According to ωB97X-D3(BJ), the gas-phase reaction Ir(cod)Cp + N₂H₄ → Ir(NH₂NH)(cod) + CpH (cod: 1,5-cyclooctadiene) has a reacting Ir-C bond length in reactant 1 of 2.19 Å, an Ir–C Mayer bond order in the first reactant (reacting bond) of 1.99, an Ir Hirshfeld charge (first reactant) of 0.19 e, a r(H-N) for the reacting bond of reactant 2 of 1.02 Å and a Mayer bond order (MBO) of the reactive H–N bond in the second reactant of 0.99.

At the ωB97X-D3(BJ) level, the product complex of the gas-phase silylation Ir(cod)Cp + SiH4 → Ir(SiH3)(cod) + CpH (singlet; cod: 1,5-cyclooctadiene) shows an Ir-C bond length (bond that breaks during the reaction) of 2.16 Å, a Mayer bond order of the reaction's scissile Ir–C bond of 2.23, a H-Si bond length (bond that breaks during the reaction) of 2.60 Å, a Mayer bond order of the reaction's scissile H–Si bond of 0.00, a separation of the iridium and silicon atoms between which the reaction forms a bond of 2.39 Å and an Ir-Si Mayer bond order (bond formed by the reaction) of 0.83.